DFT results

formula  symmetry  functional  result  measured
P2O5  P321  r2SCAN+rVV10  density 2.72 g/cm³; E_hull (compound itself excluded from the hull) 77 meV per atom; crystal binding energy relative to isolated atoms 5.13 eV per atom  P2O5 (amorphous): density 2390 kg/m³, or 2.39 g/cm³ (293 K); P4O10 (phase not stated): cohesive energy 6734.3 kJ/mol (enthalpy of atomisation at 298 K)
GeS2Sn  Cm  HSE06 with spin-orbit coupling  energy gap E_g from the HSE06 hybrid functional with spin–orbit interaction 1.58 eV; VBM spin splitting (HSE06) 27 meV; spin splitting at the bottom of the conduction band with the HSE06 hybrid functional 1 meV; CBM Rashba splitting coefficient calculated with HSE06 0.07 eV Å; HSE06 single-axis weight of the spin polarisation at the bottom of the conduction band 55 %; overall weight of one spin axis in the CB-edge spin texture with the HSE06 hybrid functional 54 %  -
zircon-type LuO4V  -  PBE  magnetic moment 0.00 Bohr magnetons per atom  -
BaK4P2  R-3m  HSE06  computed electronic band gap 1.51 eV  -